{"formula": "Sc2WO6", "sg": "P321", "xc": "HSE06", "calculated band gap [eV]": 4.5}
{"formula": "ZnIn2SnP4", "sg": "I-4", "case": "temperature: 300", "xc": "r2SCAN+rVV10", "lattice thermal conductivity along [001] at 300 K obtained by solving the BTE with r2SCAN force constants [W m-1 K-1]": 38.67}